Simulation summary

With r²SCAN, we obtain for a Zn atom (bonded to 4 O at 1.92 to 2.04 Å) in low-density a-InGaZnO4 (ρ = 4.75 g/cm³) (pristine, quenched model 1) (remark: such values missed their lab check; a learned potential made the glass) a QCC C_Q for Zn-67 of 23.1 MHz and an electric-field-gradient (EFG) asymmetry η of 0.41.
Calculations on a Zn atom (bonded to 4 O at 1.94 to 2.01 Å) in a-In–Ga–Zn–O with cation ratio In:Ga:Zn = 2:1:2 (pristine, quenched model 3) with r²SCAN with semicore states (remark: such values missed their lab check; a learned potential made the glass; the sign means little, as η is near 1) yield a QCC C_Q for Zn-67 of 10.3 MHz.
With HSE06 on r²SCAN geometries, we obtain for a Zn atom (bonded to 4 O; 3.35 Å from the defect) (the higher in coupling of 2 such) at an O vacancy (charge +2; the missing O was bonded to 1 In and 3 Zn; nearest metals Zn at 1.7 Å, In at 2.0 Å, Zn at 2.6 Å, Zn at 3.1 Å and Zn at 3.2 Å) in amorphous ternary oxide containing indium and zinc in a mole ratio of 1 to 3 (remark: such values missed their lab check; a learned potential made the glass) a QCC C_Q for Zn-67 of 17.3 MHz.
Calculations on a Zn atom (bonded to 4 O; 3.53 Å from the defect) at an O vacancy holding one H (charge +1; as H on metal; the missing O was bonded to 1 In, 1 Ga and 2 Zn; nearest metals In at 1.9 Å, Zn at 2.0 Å, Zn at 2.1 Å, Ga at 2.2 Å and Ga at 3.6 Å) in amorphous In-Ga-Zn oxide (In:Ga:Zn = 2:1:1) with LAK on r²SCAN geometries (remark: such values missed their lab check; a learned potential made the glass) yield a QCC C_Q for Zn-67 of 24.6 MHz.
With r²SCAN, we obtain for a Zn atom (bonded to 5 O; 3.70 Å from the defect) at an O vacancy holding one H (charge -1; as H on metal; the missing O was bonded to 1 Ga and 3 Zn; nearest metals Ga at 1.5 Å, Zn at 1.7 Å, Zn at 1.8 Å, Zn at 2.0 Å and Ga at 3.3 Å) in amorphous ternary oxide containing gallium and zinc in a mole ratio of 1 to 1 (remark: such values missed their lab check; a learned potential made the glass; metals trap two of the electrons, and in HSE06 such forms are almost never as stable as charge +1) a QCC C_Q for Zn-67 of -18.0 MHz and an electric-field-gradient (EFG) asymmetry η of 0.32.
Calculations on a Zn atom (bonded to 4 O at 1.94 to 2.05 Å) in a-In–Ga–Zn–O with cation ratio In:Ga:Zn = 1:3:6 (pristine, quenched model 4) with r²SCAN with semicore states (remark: such values missed their lab check; a learned potential made the glass) yield a QCC C_Q for Zn-67 of 18.2 MHz.
Calculations on a Zn atom (bonded to 4 O; 3.58 Å from the defect) at an O vacancy holding one H (charge +1; as H on metal; the missing O was bonded to 1 In, 1 Ga and 2 Zn; nearest metals Zn at 1.6 Å, In at 2.0 Å, Ga at 2.5 Å, Zn at 3.1 Å and Zn at 3.3 Å) in a-In–Ga–Zn–O with cation ratio In:Ga:Zn = 1:1:2 with HSE06 on r²SCAN geometries (remark: such values missed their lab check; a learned potential made the glass; includes a lasting rearrangement of the glass) yield a QCC C_Q for Zn-67 of 17.4 MHz.
Calculations on a Zn atom (bonded to 3 O; to 4 O without the defect; 1.52 Å from the defect) at an O vacancy (charge 0; the missing O was bonded to 1 Ga and 3 Zn; nearest metals Zn at 1.5 Å, Ga at 1.7 Å, Zn at 2.0 Å, Zn at 3.1 Å and Zn at 3.2 Å) in amorphous ternary oxide containing gallium and zinc in a mole ratio of 1 to 2 with HSE06 on r²SCAN geometries (remark: such values missed their lab check; a learned potential made the glass) yield a QCC C_Q for Zn-67 of 35.3 MHz.
With HSE06 on r²SCAN geometries, we obtain for a Zn atom (bonded to 4 O; 3.54 Å from the defect) at an O vacancy holding two H (charge 0; as two H on metals; the missing O was bonded to 1 In and 3 Zn; nearest metals Zn at 1.9 Å, Zn at 2.1 Å, Zn at 2.3 Å, In at 2.6 Å and Zn at 3.1 Å) in a-In–Ga–Zn–O with cation ratio In:Ga:Zn = 1:1:4 (remark: such values missed their lab check; a learned potential made the glass) a QCC C_Q for Zn-67 of 30.3 MHz.
Calculations on a Zn atom (bonded to 5 O; 3.97 Å from the defect) at interstitial H (charge -1; as a hydroxyl; nearest metals Zn at 2.4 Å, In at 2.6 Å, Zn at 2.6 Å, In at 2.7 Å and Zn at 2.9 Å) in a-In–Ga–Zn–O with cation ratio In:Ga:Zn = 5:1:3 with r²SCAN (remark: such values missed their lab check; a learned potential made the glass; it may ionize in a larger cell; metals trap two of the electrons, and in HSE06 such forms are almost never as stable as charge +1; includes a lasting rearrangement of the glass) yield a QCC C_Q for Zn-67 of -12.8 MHz and an electric-field-gradient (EFG) asymmetry η of 0.73.
Calculations on a Zn atom (bonded to 4 O at 1.96 to 2.06 Å) in amorphous In-Zn oxide (In:Zn = 1:1) (defect-free, quenched sample 3) with HSE06 on r²SCAN geometries (remark: such values missed their lab check; a learned potential made the glass) yield a QCC C_Q for Zn-67 of 18.2 MHz.
With r²SCAN, we obtain for a Zn atom (bonded to 4 O; 3.56 Å from the defect) at an O vacancy holding two H (charge 0; as two H on metals; the missing O was bonded to 2 In and 1 Ga; nearest metals Ga at 1.8 Å, In at 2.1 Å, Zn at 3.0 Å, In at 3.2 Å and Zn at 3.4 Å) in amorphous In-Ga-Zn oxide (In:Ga:Zn = 5:1:6) (remark: such values missed their lab check; a learned potential made the glass; includes a lasting rearrangement of the glass) a QCC C_Q for Zn-67 of 17.5 MHz and an electric-field-gradient (EFG) asymmetry η of 0.08.
With LAK on r²SCAN geometries, we obtain for a Zn atom (bonded to 5 O; to 6 O without the defect; 2.43 Å from the defect) at an O vacancy (charge +2; the missing O was bonded to 2 In and 2 Zn; nearest metals In at 2.0 Å, Zn at 2.4 Å, In at 2.7 Å, Zn at 2.8 Å and In at 3.4 Å) in amorphous In-Ga-Zn oxide (In:Ga:Zn = 4:1:1) (remark: such values missed their lab check; a learned potential made the glass; includes a lasting rearrangement of the glass) a QCC C_Q for Zn-67 of 21.2 MHz.
Calculations on a Zn atom (bonded to 5 O at 1.99 to 2.21 Å) in amorphous In-Zn oxide (In:Zn = 1:5) (defect-free, quenched sample 1) with r²SCAN with semicore states (remark: such values missed their lab check; a learned potential made the glass; the sign means little, as η is near 1) yield a QCC C_Q for Zn-67 of 12.4 MHz.
With HSE06 on r²SCAN geometries, we obtain for a Zn atom (bonded to 4 O and 1 H; to 5 O without the defect; 1.85 Å from the defect) at an O vacancy holding one H (charge -1; as H on metal; the missing O was bonded to 3 Ga and 1 Zn; nearest metals Ga at 2.0 Å, Ga at 2.2 Å, Ga at 2.4 Å, Zn at 2.4 Å and Ga at 3.0 Å) in amorphous In-Ga-Zn oxide (In:Ga:Zn = 1:3:2) (remark: such values missed their lab check; a learned potential made the glass; it may ionize in a larger cell; metals trap two of the electrons, and in HSE06 such forms are almost never as stable as charge +1; includes a lasting rearrangement of the glass) a QCC C_Q for Zn-67 of 23.6 MHz.
Calculations on a Zn atom (bonded to 4 O; 3.37 Å from the defect) at an O vacancy (charge 0; the missing O was bonded to 3 In; nearest metals In at 1.4 Å, In at 2.1 Å, In at 2.4 Å, In at 3.3 Å and In at 3.3 Å) in amorphous ternary oxide containing indium and zinc in a mole ratio of 2 to 1 with HSE06 on r²SCAN geometries (remark: such values missed their lab check; a learned potential made the glass) yield a QCC C_Q for Zn-67 of 9.8 MHz.
With r²SCAN, we obtain for a Zn atom (bonded to 4 O at 1.87 to 2.08 Å) in amorphous In-Ga-Zn oxide (In:Ga:Zn = 3:1:2) (defect-free, quenched sample 4) (remark: such values missed their lab check; a learned potential made the glass) a QCC C_Q for Zn-67 of 21.6 MHz and an electric-field-gradient (EFG) asymmetry η of 0.65.
With LAK on r²SCAN geometries, we obtain for a Zn atom (bonded to 5 O; to 4 O without the defect; 2.77 Å from the defect) at interstitial H (charge -1; as H on metal; nearest metals Zn at 1.6 Å, In at 2.0 Å, Zn at 2.3 Å, Zn at 2.8 Å and In at 3.3 Å) in amorphous In-Zn oxide (In:Zn = 1:2) (remark: such values missed their lab check; a learned potential made the glass; usually not the lowest form at this charge) a QCC C_Q for Zn-67 of -23.8 MHz.
Calculations on a Zn atom (bonded to 4 O; 3.90 Å from the defect) at interstitial H (charge -1; as H on metal; nearest metals Ga at 1.7 Å, In at 1.8 Å, Zn at 2.7 Å, In at 3.2 Å and In at 3.3 Å) in a-In–Ga–Zn–O with cation ratio In:Ga:Zn = 3:1:1 with HSE06 on r²SCAN geometries (remark: such values missed their lab check; a learned potential made the glass; usually not the lowest form at this charge) yield a QCC C_Q for Zn-67 of 26.1 MHz.